Calculated properties

[AM05] MoCu3 (Pm-3m) (remark: not the ground state): density of states within about 0.2 eV of the Fermi energy = 1.879 states/eV per atom, avg. Fermi velocity v_F = 1.673 10⁵ m/s, electron spin polarization in an energy window around E_F = -35.52 %, max. atomic spin moment m_s = 0.722 μB
[optB88-vdW] TaV₅ (Cmmm): density of states within about 0.2 eV of the Fermi energy = 1.658 states/eV per atom
[LAK] CaRh₂B₂ (Fddd): density of states within about 0.2 eV of the Fermi energy = 0.171 states/eV per atom
[r²SCAN] PdNi₂Ga (P4/mmm), using the PdNi₂Al cell parameters: density of states within about 0.2 eV of the Fermi energy = 0.608 states/eV per atom, avg. Fermi velocity v_F = 3.138 10⁵ m/s, electron spin polarization in an energy window around E_F = -65.16 %, max. atomic spin moment m_s = 0.473 μB
[vdW-DF-cx] YZrN₂ (P4/mmm): density of states within about 0.2 eV of the Fermi energy = 0.222 states/eV per atom, avg. Fermi velocity v_F = 8.850 10⁵ m/s
[N12] TiNbMoZn (P4mm): density of states within about 0.2 eV of the Fermi energy = 0.876 states/eV per atom, avg. Fermi velocity v_F = 2.823 10⁵ m/s, isotropic shear modulus μ (Hill approximation) = 41.02 GPa, isotropic Young's modulus in the Voigt–Reuss–Hill (VRH) scheme = 113.1 GPa, elastic tensor component C11 = 249.0 GPa, elastic tensor component C12 = 135.6 GPa
[r2SCAN+SOC] purple gold (AuAl₂), biaxially strained by +2.4% in the (001) plane, cell otherwise fixed: density of states within about 0.2 eV of the Fermi energy = 0.294 states/eV per atom, avg. Fermi velocity v_F = 10.57 10⁵ m/s
[HISS] ScBiS₂ (C2/c): density of states within about 0.2 eV of the Fermi energy = 0.113 states/eV per atom
[BEEF-vdW] CuAg (P-6m2): density of states within about 0.2 eV of the Fermi energy = 0.309 states/eV per atom, avg. Fermi velocity v_F = 11.60 10⁵ m/s, direction-averaged ω_p = 8.571 eV, ab-plane unscreened plasma frequency = 8.602 eV, intraband plasma frequency ω_p (E ∥ c) = 8.510 eV, ⟨ρλ⟩ (orientational average) = 8.067 10⁻¹⁶ Ω m²
[GGA-PBEsol] Ti3RuAg4 (P4/mmm), on the lattice of Ti3RuPd4: density of states within about 0.2 eV of the Fermi energy = 0.715 states/eV per atom, electron spin polarization in an energy window around E_F = -0.13 %, max. atomic spin moment m_s = 0.427 μB
[AM05] PdRh3 (P-6m2): density of states within about 0.2 eV of the Fermi energy = 1.748 states/eV per atom, avg. Fermi velocity v_F = 3.149 10⁵ m/s
[DFT-LDA] Co₂Ge₂Si (P3̄m1): density of states within about 0.2 eV of the Fermi energy = 0.473 states/eV per atom
[LAK] ZrCo₂Si₂ (I4/mmm): density of states within about 0.2 eV of the Fermi energy = 0.394 states/eV per atom
[r²SCAN] Pd₂AgSn (Fm3̄m): density of states within about 0.2 eV of the Fermi energy = 0.366 states/eV per atom, avg. Fermi velocity v_F = 9.889 10⁵ m/s
[LDA (VWN)+SOC] cubic Laves phase NbCo₂: density of states within about 0.2 eV of the Fermi energy = 1.599 states/eV per atom
[DFT-LDA] WTiN (C2/m): density of states within about 0.2 eV of the Fermi energy = 0.643 states/eV per atom
[revTPSS] In₃Au₄Sn (Im3̄m): density of states within about 0.2 eV of the Fermi energy = 0.385 states/eV per atom
[r²SCAN] VWAgPt (Pmmm): density of states within about 0.2 eV of the Fermi energy = 0.973 states/eV per atom, avg. Fermi velocity v_F = 3.360 10⁵ m/s, direction-averaged ω_p = 5.189 eV, ⟨ρλ⟩ (orientational average) = 7.553 10⁻¹⁶ Ω m²
[rMS-RPBEl] Sc₂TiN₃ (Immm): density of states within about 0.2 eV of the Fermi energy = 0.236 states/eV per atom
[GGA-PBEsol] Ta2W2Ir (I4/mmm): density of states within about 0.2 eV of the Fermi energy = 0.755 states/eV per atom, isotropic shear modulus μ (Hill approximation) = 86.15 GPa, isotropic Young's modulus in the Voigt–Reuss–Hill (VRH) scheme = 234.9 GPa, elastic tensor component C11 = 371.0 GPa, elastic tensor component C12 = 281.6 GPa, elastic tensor component C13 = 212.8 GPa
[HSEsol] MoCu₅ (Cmmm): density of states within about 0.2 eV of the Fermi energy = 0.365 states/eV per atom
[LAK] Y3TiO (Pm-3m): density of states within about 0.2 eV of the Fermi energy = 0.758 states/eV per atom, electron spin polarization in an energy window around E_F = -30.12 %, max. atomic spin moment m_s = 1.500 μB
[HISS] Ba3LaO4 (C2/m): density of states within about 0.2 eV of the Fermi energy = 0.210 states/eV per atom, isotropic shear modulus μ (Hill approximation) = 46.02 GPa, isotropic Young's modulus in the Voigt–Reuss–Hill (VRH) scheme = 117.7 GPa, Poisson's ratio (Voigt–Reuss–Hill average) = 0.279, longitudinal sound velocity v_l (polycrystalline) = 4.808 km s⁻¹, polycrystalline transverse sound velocity = 2.663 km s⁻¹
[HSE] awaruite (Ni₃Fe), -3% uniaxial deformation along [110], cell otherwise fixed: density of states within about 0.2 eV of the Fermi energy = 0.202 states/eV per atom, electron spin polarization in an energy window around E_F = 3.39 %, max. atomic spin moment m_s = 3.550 μB, strain energy = 12.29 meV per atom, stress along the uniaxial loading direction (positive for tension) = -11.83 GPa; vs experimental value: unstrained Ni3Fe (Cu3Au type, Pm-3m): ordered moment = 2.97 μB (for Fe, ordered, neutron diffraction)